InGaZnO4 in the amorphous state, In atom (bonded to 5 O at 2.07 to 2.25 Å), quenched, defect-free, sample ID 8 by LAK on r2SCAN geometries (remark: such values missed their lab check, which had only other elements; a learned potential made the glass) => ¹¹⁵In NQCC (C_Q) -211 MHz